Task: estimate the PBEsol ΔSCF on r2SCAN+rVV10 geometries result for a C atom (in a molecule with no bond to the surface; bonded to 2 H and 2 C; one of 2 alike) of intact adsorbed BuNH2 on hydroxylated α-Al$_{2}$O$_{3}$(0001) slab carrying 15.3 bridging OH groups per square nanometer of surface (coverage 0.73 per nm²) (remark: not checked against measurements).
Answer: core-level C 1s binding-energy shift (relative to C bonded to 2 H and 2 C in gaseous BuNH2, a mean over 2 such atoms) -0.97 eV

Q: What does DD-r2SCAN give for Sr$_{\mathrm{Hf}}$ in HfZrO$_{4}$ (space group No. 7) (net spin 1 μB at charge -1 and 0 μB at charge -2) (remark: one charge is never the lowest (negative U); the host also self-traps holes; such values missed their lab check)?
A: The Franck-Condon photoionization energy for hole release from charge -1 is 3.09 eV.

Q: What does r2SCAN molecular dynamics give for the recoil ejection of GeBr from the surface of initially bare Ge(100), with buckled dimers (p(2×2)), then modified (added HBr: 0.8 per nm²) (kick along the outward normal to the group GeBr as a whole, which has 3 Ge-Ge bonds to the surface and whose Ge lies 2.23 Å below the highest atom, 1.28 nm² cell at 0 K, one trajectory after a recoil of 7.327 eV)?
A: The potential energy gained by the system at time 18.39 fs is 0.76 eV, the potential energy gained by the system at time 35.99 fs is 2.01 eV, the potential energy gained by the system at time 57.99 fs is 3.05 eV, the potential energy gained by the system at time 82.19 fs is 3.84 eV, the potential energy gained by the system at time 108.59 fs is 4.47 eV and the potential energy gained by the system at time 141.59 fs is 4.89 eV.

Task: estimate the DD-PBE0 on HSE06 geometries result for the (Si$_{\mathrm{Hf}}$ + Lu$_{\mathrm{Hf}}$) complex in baddeleyite-type HfO$_{2}$ (charge 0, spin 1/2, about C1 symmetry, nucleus: Si with 5 O at 1.67 to 1.84 Å, part of the defect, 2.95 Å from the atom with the most spin) (remark: a lower, rearranged state exists).
Answer: ∫(ρ↑ − ρ↓) dV over the atom's Voronoi cell -0.004 electrons